Computed values

| crystal | symmetry | system | theory | remark | result |
|---|---|---|---|---|---|
| monoclinic Ca₂NbN₃ (001) | C2/c | 7.9 Å thick | r²SCAN | - | ionization energy 3.64 eV |
| orthorhombic BaCuGa₂ (001) | Cmcm | 3.5 Å thick | r²SCAN | - | work function 3.69 eV |
| tetragonal Ba₂AuTe₂F₂ | P-4m2 | v_Ba× defect, supercell of 28 atoms | PBEsol | - | density of states within about 0.4 eV of the Fermi level 0.487 states/eV per atom |
| orthorhombic Zr₃SiO (100) | Cmcm | 7.0 Å thick | r2SCAN+SOC | - | density of states within about 0.2 eV of the Fermi level 0.656 states/eV per atom |
| tetragonal CuZn₂Al | I4/mmm | v_Zn× defect, supercell of 36 atoms | HSE12s | - | density of states within about 0.4 eV of the Fermi level 0.284 states/eV per atom |
| rhombohedral Ca₄Pt₄SiGe₃ | R3 | - | LDA | - | calculated band gap 0.00 eV |
| tetragonal TaAl₆ (001) | I4/mmm | 14.3 Å thick | PBEsol | - | density of states within about 0.2 eV of the Fermi level 0.574 states/eV per atom |
| orthorhombic zirconium monogermanide | Cmcm | - | GAM | - | density of states within about 0.2 eV of the Fermi level 0.314 states/eV per atom; mean Fermi velocity 4.117 10⁵ m/s |
| LaHCl2 | R3m | sheet, 2 layers | HSE06+D3 | - | calculated smallest direct gap 5.911 eV |
| tetragonal Rh₄Pt (100) | I4/m | 9.0 Å thick | r2SCAN+SOC | doubtful: it includes the strain energy of another functional's geometry | surface energy 2.59 J/m2 |
| orthorhombic WMoGe₂Si₂ (010) | Amm2 | 6.9 Å thick | LDA | doubtful: it includes the strain energy of another functional's geometry | surface energy 2.26 J/m2 |
| triclinic In₃Ga₃P₂As₄ | P1 | - | PBEsol | - | calculated gap between filled and empty levels 0.000 eV |
| orthorhombic NbW₄Mo (010) | Amm2 | 9.5 Å thick | r2SCAN+SOC | - | density of states within about 0.2 eV of the Fermi level 0.767 states/eV per atom |
| cubic Ba₂WInO₆ | Fm-3m | La_Ba defect, 1/8 substitution | PET-MAD-S 1.6 (machine-learned potential) | - | substitution energy 0.64 eV |
| orthorhombic Mn₂PtNi₉ | Cmmm | - | SevenNet-l3i5 (machine-learned potential) | - | shear modulus (Hill average) 69.47 GPa; Young's modulus (Hill average) 184.4 GPa; highest zone-centre vibration of the computed cell 265.6 cm⁻¹; Poisson's ratio (Hill average) 0.328; longitudinal speed of sound in a polycrystal 5.180 km/s; transverse speed of sound in a polycrystal 2.623 km/s |
| Mg₃Y₃Zn₂Al | - | film with its surfaces parallel to the (10-10) planes, ≈13-Å-thick layer with the outermost Y substituted by Gd, indices in the ordered crystal's lattice basis | PBEsol | - | density of states within about 0.2 eV of the Fermi level 1.354 states/eV per atom; spin polarisation near the Fermi level -39.03 %; largest spin moment on one atom 7.069 μB |